{"compound": "LuS2", "space_group": "C2/m", "method": "r2SCAN+D4", "average electron effective mass [m₀]": 0.39}
{"compound": "W2VSi6", "space_group": "I4/mmm", "system": "Mn(V), 1/4 substitution", "method": "DFT-PBEsol", "density of states within about 0.4 eV of the Fermi energy [states/eV per atom]": 0.244}